First-principles data

- ligand-exchange pathway from TaH2F3 + SiH4 to TaH3F2 + SiH3F in the gas phase: CCSD(T)//ωB97X-D3(BJ) (remark: not checked against measurements; its basis overbinds saddles with such heavy atoms, so the barrier is probably too low) activation enthalpy at 298 K (from separated reactants, singlet path) 54.1 kJ/mol
- the gas-phase ligand exchange Ru(Me-amd)2(CO)2 + SiH2I2 → Ru(Me-amd)I(CO)2 + SiH2IN(C(CH3)(NCH3))(CH3), Me-amd: N,N'-dimethylacetamidinate: ωB97M-V//ωB97X-D3(BJ) (remark: not checked against measurements; the saddle lies below the separated products) activation enthalpy at 298 K (from separated reactants, singlet path) -19.4 kJ/mol
- CrO2Cl2(g) + (CH3)3CNH2(g) → CrO2((CH3)3CNH)Cl(g) + HCl(g): PBE0-D3(BJ)//ωB97X-D3(BJ) (remark: the same calculation in ωB97M-V missed its lab check on activation energies) activation enthalpy at 298 K (from separated reactants, singlet path) 27.5 kJ/mol
- gas-phase proton-transfer reaction MoF5 + H2O2 → Mo(OOH)F4 + HF: CCSD(T)//ωB97X-D3(BJ) (remark: the same calculation in ωB97M-V missed its lab check on activation energies; its basis overbinds saddles with such heavy atoms, so the barrier is probably too low) activation enthalpy at 298 K (from separated reactants, doublet path) -9.6 kJ/mol
- the gas-phase abstraction Cu(iPr-amd) + O → Cu(CH3CH(CH3)NC(CH2)NCH(CH3)CH3) + OH, iPr-amd: N,N'-diisopropylacetamidinate: PBE0-D3(BJ)//ωB97X-D3(BJ) (remark: the same calculation in ωB97M-V missed its lab check on activation energies; the saddle lies below the separated products) activation enthalpy at 298 K (from separated reactants, triplet path) -143.1 kJ/mol
- gas-phase protolysis Ru(dmpd)2 + CH3OH → Ru(CH3O)(dmpd) + Hdmpd, Hdmpd: 2,4-dimethyl-1,3-pentadiene, dmpd: 2,4-dimethylpentadienyl: PBE0-D3(BJ)//ωB97X-D3(BJ) (remark: the same calculation in ωB97M-V missed its lab check on activation energies; the saddle lies below the separated products) activation enthalpy at 298 K (from separated reactants, singlet path) 57.9 kJ/mol
- gas-phase proton-transfer reaction MoO2Cl2 + HBr → MoO2BrCl + HCl: ωB97M-V//ωB97X-D3(BJ) (remark: this method missed its lab check on activation energies) activation enthalpy at 298 K (from separated reactants, singlet path) 53.4 kJ/mol
- gas-phase proton-transfer reaction SiH(CH3)2(OH) + H2O → SiH(CH3)(OH)2 + CH4: PBE0-D3(BJ)//ωB97X-D3(BJ) (remark: the same calculation in ωB97M-V missed its lab check on activation energies) activation enthalpy at 298 K (from separated reactants, singlet path) 153.1 kJ/mol
- gas-phase proton-transfer reaction WClF5 + HCl → WCl2F4 + HF: PW6B95-D3(BJ)//ωB97X-D3(BJ) (remark: the same calculation in ωB97M-V missed its lab check on activation energies) activation enthalpy at 298 K (from separated reactants, singlet path) 100.4 kJ/mol
- gas-phase reaction MoOCl4 + SiH3OSiOSiH3 → MoO(SiCl(OSiH3)2)Cl3, second reactant: a molecular model of a twofold Si, which is a silylene; surface modeled: silica: PW6B95-D3(BJ)//ωB97X-D3(BJ) (remark: not checked against measurements) activation enthalpy at 298 K (from separated reactants, singlet path) -59.0 kJ/mol
- gas-phase proton-transfer reaction Ti(OH)2Br2 + H2O → Ti(OH)3Br + HBr: PBE0-D3(BJ)//ωB97X-D3(BJ) (remark: the same calculation in ωB97M-V missed its lab check on activation energies; the saddle lies below the separated products) activation enthalpy at 298 K (from separated reactants, singlet path) 15.7 kJ/mol
- ligand-exchange pathway from SiF4 + SiCl4 to SiClF3 + SiCl3F in the gas phase: PBE0-D3(BJ)//ωB97X-D3(BJ) (remark: not checked against measurements) activation enthalpy at 298 K (from separated reactants, singlet path) 168.6 kJ/mol